Calculated properties

Q: What does DFT-r2SCAN give for a Se_Br center (next to 3 Sc and 1 Y) in BBr₅Sc₂Y₂ [C2/m] (1 in 15) (remark: doubtful: the average over energy may be far from the value at the Fermi level itself, and can even change the other way)?
A: The density of states within about 0.4 eV of the Fermi energy is 0.372 states/eV per atom.

Q: What does HSEsol give for InPdPtSc [F4̄3m]?
A: The density of states within about 0.4 eV of the Fermi energy is 0.374 states/eV per atom.

Q: What does TM give for PtNiAl2 [I-4m2]?
A: The density of states within about 0.4 eV of the Fermi energy is 0.271 states/eV per atom.

Q: What does DFT-r2SCAN give for a neutral H interstitial in MgZr2Mo [P4/mmm] (32-atom cell)?
A: The density of states within about 0.4 eV of the Fermi energy is 0.833 states/eV per atom.

Task: estimate the DFT-r2SCAN result for Al₃MoTi₄ [Cm].
Answer: density of states within about 0.4 eV of the Fermi energy 0.775 states/eV per atom

Task: estimate the rev-vdW-DF2 result for BaPdAuGe2 [Cmme].
Answer: density of states within about 0.4 eV of the Fermi energy 0.518 states/eV per atom

Q: What does DFT-r2SCAN give for a neutral V_Mo center in Ge₂MoSi₂W [Amm2] (36-atom cell)?
A: The density of states within about 0.4 eV of the Fermi energy is 0.146 states/eV per atom.

Task: estimate the DFT-HSE06 result for a Sr_Ru center in RuSn₂ [I4/mcm] (1 in 8).
Answer: density of states within about 0.4 eV of the Fermi energy 0.359 states/eV per atom

Task: estimate the DFT-HSE06 result for Hf₅Ir₃ [P6₃/mcm].
Answer: density of states within about 0.4 eV of the Fermi energy 0.696 states/eV per atom

Task: estimate the DFT-PBEsol result for an As_Sn center in GaSn₃Zr₅ [P6₃/mcm] (1 in 12).
Answer: density of states within about 0.4 eV of the Fermi energy 0.601 states/eV per atom

Task: estimate the DFT (LDA) result for a Sn_Bi center (site 1 of 2) in AsAuBi₂ [R3m] (12.5% Sn).
Answer: density of states within about 0.4 eV of the Fermi energy 0.468 states/eV per atom

Task: estimate the DFT-HSE06 result for a neutral O vacancy (next to 1 Ca and 1 Sn) in Ba3CaSn2O9 [P-3m1] (30-atom cell).
Answer: density of states within about 0.4 eV of the Fermi energy 0.524 states/eV per atom

Q: What does DFT-r2SCAN give for a neutral V_Mg center in In₃Mg₂MnS₈ [R3̄m] (28-atom cell)?
A: The density of states within about 0.4 eV of the Fermi energy is 0.239 states/eV per atom, the spin polarisation in the vicinity of the Fermi level is 27.02 %, the total spin moment per cell is 6 μB and the largest local spin magnetic moment μ_spin is 3.379 μB.

Q: What does r²SCAN+SOC give for a Ba_Sr center in Ga₁₀PdSr₂ [I4/mmm] (1 in 4)?
A: The density of states within about 0.4 eV of the Fermi energy is 0.272 states/eV per atom.

Q: What does HSE12 give for InPt₇ [Fm3̄m]?
A: The density of states within about 0.4 eV of the Fermi energy is 0.717 states/eV per atom.

Task: estimate the WC result for Al₄Pd₅Pt₇ [Amm2].
Answer: density of states within about 0.4 eV of the Fermi energy 0.573 states/eV per atom

Task: estimate the r²SCAN+D3(BJ)+SOC result for Sr2IrAuIn4 [Amm2].
Answer: density of states within about 0.4 eV of the Fermi energy 0.445 states/eV per atom

Q: What does DFT (LDA) give for a Ti_In center (3-fold site) in In₃Se₄ [R3̄m] (1 in 12)?
A: The density of states within about 0.4 eV of the Fermi energy is 0.280 states/eV per atom.

Task: estimate the r²SCAN+SOC result for a Pt_Si center in Mn5Si3-type Si₃Y₅ (1 in 12).
Answer: density of states within about 0.4 eV of the Fermi energy 0.618 states/eV per atom

Task: estimate the SCAN+rVV10 result for Al₆PtSr [P4/mmm].
Answer: density of states within about 0.4 eV of the Fermi energy 0.282 states/eV per atom

Task: estimate the DFT-HSE06 result for a Si_Al center (site 3 of 4) in Al₈Hf₃Sc [P3m1] (1 in 24).
Answer: density of states within about 0.4 eV of the Fermi energy 0.295 states/eV per atom

Task: estimate the OFR2 result for a neutral Sn_Sc center in Cu₄Sc₃Sn₂ [P31m] (27-atom cell).
Answer: density of states within about 0.4 eV of the Fermi energy 0.530 states/eV per atom

Q: What does DFT-PBEsol give for a neutral V_Pd center (site 4 of 5) in NbPd₁₂Sn₃ [P4/mmm] (32-atom cell)?
A: The density of states within about 0.4 eV of the Fermi energy is 0.395 states/eV per atom.

Q: What does HSE12s give for Sc2FeSiGe [C2/m]?
A: The density of states within about 0.4 eV of the Fermi energy is 0.372 states/eV per atom.

Q: What does r²SCAN-L give for a P_N center (site 2 of 3) in Hf₃N₇Zr₄ [R3] (1 in 14)?
A: The density of states within about 0.4 eV of the Fermi energy is 0.347 states/eV per atom.

Q: What does mBEEF give for In₄Mg₅Pd₄ [P1̄]?
A: The density of states within about 0.4 eV of the Fermi energy is 0.259 states/eV per atom.

Task: estimate the SOGGA11 result for B₃Ru₂ [P6₃/mmc].
Answer: density of states within about 0.4 eV of the Fermi energy 0.206 states/eV per atom

Task: estimate the DFT-r2SCAN result for Cu₂Ga₁₂LaSr [I4/mmm].
Answer: density of states within about 0.4 eV of the Fermi energy 0.242 states/eV per atom and SrCuGa₆–LaCuGa₆ mixing energy (P4/mmm endmembers as reference) 2.089 meV per atom

Q: What does DFT-PBEsol give for a neutral Oᵢ center in Ag₄PdSr [P6̄m2] (36-atom cell) (remark: doubtful)?
A: The density of states within about 0.4 eV of the Fermi energy is 0.257 states/eV per atom.

Q: What does DFT (LDA) give for Cu5SbAs2Se8 [P1] (middle pair)?
A: The density of states within about 0.4 eV of the Fermi energy is 0.448 states/eV per atom.

Task: estimate the DFT-HSE06 result for a Ga_Ge center (next to 3 Ir and 6 Mg) in GeIrMg [P6̄2m] (1 in 9).
Answer: density of states within about 0.4 eV of the Fermi energy 0.236 states/eV per atom

Q: What does SCAN give for PtRh3Al4 [Im-3m]?
A: The density of states within about 0.4 eV of the Fermi energy is 0.444 states/eV per atom.